Computed values

At the r2SCAN level, B_i in Ca2Ga3 (space group Fdd2) shows a volume occupied by a single inserted B atom of 12.0 Å³ and a ΔM_tot of the cell on adding one B atom of 0.00 μ_B.
According to r2SCAN, interstitial B in Hf2InN (space group P63/mmc) has a volume occupied by a single inserted B atom of 6.3 Å³ and a ΔM_tot of the cell on adding one B atom of 0.00 μ_B.
According to r2SCAN, B_i in IrSi64 (space group R-3m) (remark: with one Si atom pushed out of its site) has a volume occupied by a single inserted B atom of -1.7 Å³.
According to r2SCAN, B_i in IrB (iridium monoboride) (space group P-6m2) has a volume occupied by a single inserted B atom of 10.8 Å³ and a ΔM_tot of the cell on adding one B atom of 0.00 μ_B.
According to r2SCAN, B_i in GeSiS4 (space group I-4) has a volume occupied by a single inserted B atom of 47.6 Å³ and a ΔM_tot of the cell on adding one B atom of 1 μ_B.
At the r2SCAN level, B_i in In2Al4O9 (space group P-3c1) shows a volume occupied by a single inserted B atom of 21.3 Å³ and a ΔM_tot of the cell on adding one B atom of 0.00 μ_B.
At the r2SCAN level, B_i in inverse spinel dizinc stannate (space group Imma) shows a volume occupied by a single inserted B atom of 23.3 Å³ and a ΔM_tot of the cell on adding one B atom of 0.00 μ_B.
According to r2SCAN+rVV10, B_i in In4As3P (space group P-43m) has a volume occupied by a single inserted B atom of 28.9 Å³ and a ΔM_tot of the cell on adding one B atom of 0.00 μ_B.
According to r2SCAN+U, B_i in LTO La2NiO4 has a volume occupied by a single inserted B atom of 17.5 Å³ and a ΔM_tot of the cell on adding one B atom of 1 μ_B.
According to r2SCAN, B_i in ZnTi6N4 (space group Cmcm) has a volume occupied by a single inserted B atom of 12.3 Å³ and a ΔM_tot of the cell on adding one B atom of 0.00 μ_B.
At the r2SCAN level, interstitial B in Ni13Pt2 (space group P-1) shows a volume occupied by a single inserted B atom of 0.2 Å³ and a ΔM_tot of the cell on adding one B atom of -1.29 μ_B.
At the r2SCAN level, B_i in Ge5Si11 (space group P1) shows a volume occupied by a single inserted B atom of 2.4 Å³ and a ΔM_tot of the cell on adding one B atom of 1 μ_B.
At the r2SCAN+rVV10 level, interstitial B in Sc4Bi3Te (space group Cmmm) shows a volume occupied by a single inserted B atom of 8.7 Å³ and a ΔM_tot of the cell on adding one B atom of 0.00 μ_B.
At the r2SCAN level, B_i in Ta4AlC3 MAX phase (remark: with one C atom pushed out of its site) shows a volume occupied by a single inserted B atom of 6.5 Å³.
According to r2SCAN+rVV10, B_i in AgIn3P2Te2 (space group P-4m2) has a volume occupied by a single inserted B atom of -4.1 Å³ and a ΔM_tot of the cell on adding one B atom of 1 μ_B.
At the r2SCAN level, interstitial B in Ni5Ge2 (space group P63cm) shows a volume occupied by a single inserted B atom of 4.0 Å³ and a ΔM_tot of the cell on adding one B atom of 0.00 μ_B.
According to r2SCAN, interstitial B in α-NiS (space group P63/mmc) has a volume occupied by a single inserted B atom of 11.3 Å³ and a ΔM_tot of the cell on adding one B atom of 1 μ_B.
According to r2SCAN, B_i in inverse spinel magnesium gallium oxide (space group Imma) has a volume occupied by a single inserted B atom of 21.1 Å³ and a ΔM_tot of the cell on adding one B atom of 0.00 μ_B.
According to r2SCAN, interstitial B in ScHf3N4 (space group Pm-3m) (remark: with one N atom pushed out of its site) has a volume occupied by a single inserted B atom of 15.1 Å³.
At the PBEsol level, B_i in higher manganese silicide Mn4Si7 shows a volume occupied by a single inserted B atom of 5.9 Å³ and a ΔM_tot of the cell on adding one B atom of 1.75 μ_B.
According to r2SCAN+rVV10, interstitial B in Cd5Te4Se (space group P3m1) (remark: with one Cd atom pushed out of its site) has a volume occupied by a single inserted B atom of -3.0 Å³.
At the r2SCAN level, B_i in Ti7SiN8 (space group Fm-3m) shows a volume occupied by a single inserted B atom of 11.8 Å³ and a ΔM_tot of the cell on adding one B atom of 0.00 μ_B.
At the r2SCAN level, B_i in arsenopyrite-type iridium dinitride shows a volume occupied by a single inserted B atom of 11.3 Å³.
According to r2SCAN, B_i in Sr3Mg4Si4 (space group Immm) has a volume occupied by a single inserted B atom of 17.8 Å³ and a ΔM_tot of the cell on adding one B atom of 0.00 μ_B.